Simulation summary

Compound	Symmetry	System	Functional	Remark	Result
double perovskite Ba₂MgO₆W	Fm-3m, #225	-1.6% (001) biaxial strain	optB88-vdW	-	strain energy 5.357 meV per atom; mean in-plane normal stress in the tension-positive convention -4.130 GPa
tetragonal BaCaO₆Ti₂	P4/mmm, #123	+1.5% (110) biaxial strain	DFT (r2SCAN)	-	strain energy 5.918 meV per atom; mean in-plane normal stress in the tension-positive convention 5.424 GPa
GeSi2O6	C222	+1.6% uniaxial strain along [100]	MACE-MPA-0 (machine-learned potential)	-	strain energy 1.493 meV per atom; σ_uniaxial (tensile > 0) 2.035 GPa
MoO₁₀SiV₂	-	2D sheet, +3% in-plane uniaxial strain perpendicular to the shortest lattice vector, other dimensions fixed	PET-OMat-S (machine-learned potential)	-	strain energy 2.787 meV per atom; in-plane uniaxial stress (+ tensile, − compressive) 1.162 N/m
rutile (O₂Ti)	-	-2% (001) biaxial strain	Buckingham (force field)	-	strain energy 12.00 meV per atom; mean in-plane normal stress in the tension-positive convention -9.776 GPa
CdHgZn2Te4	R3m	+2.25% biaxial strain in the (0001) plane	DFT-PBEsol	-	strain energy 7.462 meV per atom; mean in-plane normal stress in the tension-positive convention 1.731 GPa
tetragonal GeO₄Zr	I-4m2, #119	-1.5% (110) biaxial strain	rigid-ion Morse (force field)	doubtful: it relaxed to a cell whose proportions differ from the given one's by over 8%	strain energy 4.940 meV per atom; mean in-plane normal stress in the tension-positive convention -4.317 GPa
layered α-AlLiO₂	-	-1.2% (0001) biaxial strain	DFT-PBE	-	strain energy 3.622 meV per atom; mean in-plane normal stress in the tension-positive convention -5.989 GPa